We ran r²SCAN on the (100) surface plane of tetragonal Mg3Ge2 in P4_32_12 (8.0 Å thick) (remark: doubtful) and found that its WF is 3.85 eV.